First-principles data

BeHgS$_2$ (space group I-42d) by Boltzmann equation in the hybrid HSE06 → κ$_C$/(κ$_P$ + κ$_C$) at 300 K (phonon BTE, HSE06) 6.90 %, κ$_L$,max/κ$_L$,min (HSE06, 300 K) 1.23, lowest principal lattice thermal conductivity κ$_{lat}$ at T = 300 K with the HSE06 hybrid functional 2.34 W/m·K, mean fractional phonon linewidth ⟨Γ/ω⟩ at T = 300 K from HSE06 2.7 %, average κ$_L$ at 300 K (HSE06, BTE) 2.70 W/m·K